Computed values

| Formula | System | Method | Remark | Binding energy (positive if bound) relative to interstitial F 3.8 Å into the amorphous SiO2 (Fermi level at mid-gap of amorphous InGaZnO4) [eV] | Binding energy (positive if bound) relative to interstitial F 3.8 Å into the amorphous SiO2 (Fermi level at the CBM of amorphous InGaZnO4) [eV] |
|---|---|---|---|---|---|
| F-decorated O vacancy near the interface of amorphous SiO$_2$ on amorphous InGaZnO$_4$ | within non-crystalline InGaZnO$_4$, 0.8 Å from interface no. 1 | DFT-HSE06 | one site in one model; a lower structure may be missing; not checked against measurements | 2.86 | 2.86 |